crystal  system  theory  remark  initial-state O 1s core-level binding energy shift relative to the O average in the defect-free film [eV]  O 1s binding energy shift in the initial-state approximation, relative to the same atom without the defect [eV]
amorphous InGaZnO4  O atom (bonded to 2 In, 1 Ga and 1 Zn; 3.27 Å from the defect) at an O vacancy (charge +2; the missing O was bonded to 3 In and 1 Ga; nearest metals In at 2.1 Å, Ga at 2.3 Å, In at 2.5 Å, In at 3.0 Å and Ga at 3.3 Å)  r2SCAN  not checked against measurements; a learned potential made the glass; includes a lasting rearrangement of the glass; without the cell's charged background, about 0.2 eV higher per unit of positive charge; with the core hole its sign may differ  0.43  0.38